First-principles data

| crystal | symmetry | system | functional | computed band gap [eV] |
|---|---|---|---|---|
| Mo2S2SeTe | Cm | sheet, 1 layer | HSE06@PBE | 2.0 |